Simulation summary

Crystal & System & Method & Remark & Binding energy per atom against isolated adatoms (positive if bound) [eV] & Energy to detach one atom as an isolated adatom [eV] \\
\hline
SiO2(101)-supported Sb_3 (α-cristobalite phase, 2.4 –OSiMe3 and 2.4 –OH per nm² of surface) & most stable cluster geometry obtained, surface reaction not included & r2SCAN+rVV10 & this method missed its lab check; an atom lies within the surface; may include a change of the surface itself; includes the cost of raising sunken adatoms to the surface & 1.65 & 2.26 \\
2-atom Nb cluster on the clean buckled-dimer Si(100)-p(2×2) surface & most stable cluster geometry obtained, surface reaction not included & rev-vdW-DF2 & the same calculation in r2SCAN+rVV10 missed its lab check; may include a change of the surface itself; the intact adatom is only metastable; rests on an intact structure that is metastable against reacting with the surface & -0.09 & -0.18 \\